Formula	Case	Method	Remark	Result
SiH3Cl adsorbed on Si-terminated tetragonal MoSi2(112) precovered with 1.8 C6H6 per nm²	1.65 nm² cell	rev-vdW-DF2	-	Bader charge on the adsorbate (net) -0.03 e; Δφ on adsorption -0.04 eV; highest harmonic wavenumber of the adsorbate 2186 1/cm
CH3 on Cl/Ru(0001) at an Cl precoverage of 5.9 atoms/nm²	1.02 nm² cell	rev-vdW-DF2	-	Bader charge on the adsorbate (net) -0.20 e; Δφ on adsorption 0.06 eV; highest harmonic wavenumber of the adsorbate 3020 1/cm
CH3CH2CH2CH2 surface species on a Ni2Al3(10-11) slab with aluminum termination	-	rev-vdW-DF2	-	Bader charge on the adsorbate (net) -0.78 e; adsorption-induced work function shift Δφ for a surface area of 1.21 nm² per adsorbate -0.13 eV; highest harmonic wavenumber of the adsorbate 3003 1/cm
MoO2Cl2 adsorbed on Ge(111), with one H on each top Ge atom	coverage 0.80 per nm², intact	r2SCAN+rVV10	-	Bader charge on the adsorbate (net, positive for electron loss) -0.05 e; vacuum-level change caused by the adsorbate 0.25 eV
PtCl2(CO)2/PtSi(011) (b < a < c setting, Si-terminated) with 5.7 I/nm² preadsorbed	1.58 nm² cell	rev-vdW-DF2	the surface itself rearranges; it may split as it lands	Bader charge on the adsorbate (net) -0.05 e; Δφ on adsorption 0.03 eV; highest harmonic wavenumber of the adsorbate 2123 1/cm
N(SiH3)3 on a clean Al(111) surface	coverage 0.91 per nm², intact	r2SCAN+rVV10	some Bader basins are ill defined	Bader charge on the adsorbate (net, positive for electron loss) -0.09 e
W(NtBu)2(NMe2)2 adsorbed on chlorinated rutile TiO2(110), with 2.6 terminal Cl and 2.6 bridging Cl per nm²	coverage 0.44 per nm², intact	r2SCAN+rVV10	the gap nearly closes, so it's sensitive to the cell and method	Bader charge on the adsorbate (net, positive for electron loss) 0.45 e; vacuum-level change caused by the adsorbate -1.17 eV; magnitude of the net Hirshfeld spin moment on the adsorbate 0.48 Bohr magnetons
atomic N adsorbed on GaN(0001), with three Cl for every four top Ga atoms	coverage 0.95 per nm²	r2SCAN+rVV10	the slab has an unscreened polarization field; at best metastable, as a reacted form is lower in r2SCAN+rVV10; a bond of the surface opens	Bader charge on the adsorbate (net, positive for electron loss) -0.73 e; vacuum-level change caused by the adsorbate -0.02 eV; magnitude of the net Hirshfeld spin moment on the adsorbate 0.56 Bohr magnetons
CH4 adsorbate on the clean (100) surface of nickel	coverage 1.04 per nm², intact	r2SCAN+rVV10	-	Bader charge on the adsorbate (net, positive for electron loss) -0.01 e; ΔΦ -0.46 eV; magnitude of the net Hirshfeld spin moment on the adsorbate 0.01 Bohr magnetons
CH3NH adsorbed on Al/Cu-terminated η2-CuAl(001) (axes b < c < a)	-	rev-vdW-DF2	-	Bader charge on the adsorbate (net) -0.86 e; adsorption-induced work function shift Δφ for a surface area of 1.23 nm² per adsorbate -0.33 eV; highest harmonic wavenumber of the adsorbate 3296 1/cm
W(CH3)6 adsorbed on Si-terminated tetragonal WSi2(112) precovered with 3.2 N(CH3)2 per nm²	1.24 nm² cell	rev-vdW-DF2	-	Bader charge on the adsorbate (net) -0.03 e; Δφ on adsorption -0.04 eV; highest harmonic wavenumber of the adsorbate 3039 1/cm
adsorbed CH3CH2O on the iridium (111) surface already bearing 1.9 methylcyclopentadienyl groups per square nanometer	1.61 nm² cell	rev-vdW-DF2	-	Bader charge on the adsorbate (net) -0.45 e; Δφ on adsorption -0.12 eV; highest harmonic wavenumber of the adsorbate 2995 1/cm
GaMe3/Au(111) (bare surface)	coverage 0.86 per nm², intact	r2SCAN+rVV10	the real surface's reconstruction is left out; at best metastable, as a reacted form is lower in r2SCAN+rVV10	Bader charge on the adsorbate (net, positive for electron loss) 0.01 e; ΔΦ -0.23 eV
Hf(HF)(NH)F on Hf/N-terminated HfN(100)	-	rev-vdW-DF2	some starts fell apart, so it may be short-lived	Bader charge on the adsorbate (net) -0.58 e; adsorption-induced work function shift Δφ for a surface area of 1.03 nm² per adsorbate 0.36 eV; highest harmonic wavenumber of the adsorbate 3442 1/cm
adsorbed SiH2Cl2 on Si-terminated Mo3Si(110) carrying 17.0 pre-adsorbed O per nm²	1.35 nm² cell	rev-vdW-DF2	the surface itself rearranges; the layer rearranges into a lower form than its reference; it may split as it lands; the search may have missed a lower arrangement of the layer; may include a further rebuilding of the surface	Bader charge on the adsorbate (net) 0.08 e; Δφ on adsorption -0.28 eV; highest harmonic wavenumber of the adsorbate 2246 1/cm
ZrCp(NMe2)3 adsorbed on W(110), with half a layer of O in threefold hollows (2×1)	coverage 0.88 per nm², intact	r2SCAN+rVV10	at best metastable, as a reacted form is lower in r2SCAN+rVV10	Bader charge on the adsorbate (net, positive for electron loss) 0.23 e; ΔΦ -1.59 eV